Simulation summary

- Sc-doped monoclinic HfO2 (P21/c) with Sc on 6.25% of cation sites and charge-compensating vacancies on 1.56% of O sites, in-plane lattice fixed to the polar phase's (111) plane at -1% biaxial strain, most stable orientation of this phase, one Hf30Sc2O63 special quasirandom structure: r²SCAN+rVV10 (remark: the monoclinic phase is strongly distorted) effective coordination number around Sc 5.6, average bond distance of Sc to its bonded neighbors 2.097 angstrom, effective coordination number around Hf 6.3, average bond distance of Hf to its bonded neighbors 2.112 angstrom, effective coordination number around O 3.3, average bond distance of O to its bonded neighbors 2.114 angstrom